Computed values

Q: What does HSE06 on r2SCAN geometries give for a Zn atom (bonded to 4 O at 1.96 to 2.01 Å) in amorphous InGaZnO₄ quenched at 270 K/ps (defect-free, quenched sample 6) (remark: such values missed their lab check; a learned potential made the glass)?
A: The nuclear quadrupole coupling constant C_Q of ⁶⁷Zn is 24.8 MHz.

Q: What does HSE06 ΔSCF on r2SCAN+rVV10 geometries give for a surface Hf atom (bonded to 6 O, and to O of the adsorbate; 1.6 Å below the adsorbate-free surface's top heavy atom; one of 3 alike) beside intact adsorbed W(CO)6 on hydroxylated monoclinic HfO₂(1̄11) surface (2.3 terminal OH/nm², 2.3 bridging OH/nm²) (coverage 0.76 per nm²) (remark: its lab check passed, but had no case like this; its calibration, in a metal, may not carry over; a bond of the surface opens; less sure for a transition metal in a compound)?
A: The E_B(Hf 4f7/2) (adsorbate-free surface E_vac = 0, calibrated to one experimental line) is 21.42 eV.

Q: What does harmonic transition-state theory on optB88-vdW//rev-vdW-DF2 give for the reaction SiI2CH3* → SiICH3* + I* on Si-terminated TaSi2(10-12) (remark: the same calculation in rev-vdW-DF2 missed its lab check on barriers; the surface itself rearranges)?
A: The log10(k_rev/s⁻¹) at 300 °C, per site at unit coverages is 8.5.

Q: What does r2SCAN+rVV10 give for the band of the rock of SiH2 bonded to Ge and Si (mixed with the rock of SiH3 bonded to Si; one mode per cell) at the reacting site after the step Si2H6(g) → Si2H5* + H* (at two bonded surface atoms (bare Ge and bare Ge)) on otherwise H-passivated (110) surface of Si (1.3 nm² cell) (remark: not checked against measurements; this method's intensities are noisy on Si and Ge, and weak ones by twofold or more; the product may have lower forms; less sure, as it couples to atoms that were held)?
A: The out-of-plane IR intensity per cell is 0.5 km/mol.